a free-standing (101) film of 6 cation layers cut from polar orthorhombic (Pmn21) HfO2, indexed on a 3.4 × 5.1 × 3.8 Å cell, 1×2 cell, with 1 × (O²⁻ added on the positive face and O²⁻ taken off on the negative face) per 52 Å² cell / PBEsol on r2SCAN+rVV10 geometries (remark: not checked against measurements) / E_rel of the parent crystal (reference: bulk monoclinic P21/c): 115.1 meV per cation
freestanding (011)-oriented ZrO2 thin film 8 cation layers thick, cut from the ferroelectric orthorhombic Pca2_1 phase, polar axis along c, 4 H2O adsorbed on each surface per 38 Å² cell / r2SCAN on r2SCAN+rVV10 geometries (remark: not checked against measurements) / E_rel of the parent crystal (reference: bulk monoclinic P21/c): 50.0 meV per cation
isolated slab with 2 metal-atom layers built from bulk non-polar Pbcn Hf0.5Zr0.5O2 in the (110) orientation, indexed with a = 5.0 Å, b = 5.7 Å, c = 5.2 Å, alternating Hf/Zr layers, no adsorbates / LDA on r2SCAN+rVV10 geometries (remark: not checked against measurements) / E_rel of the parent crystal (reference: bulk monoclinic P21/c): 194.3 meV per cation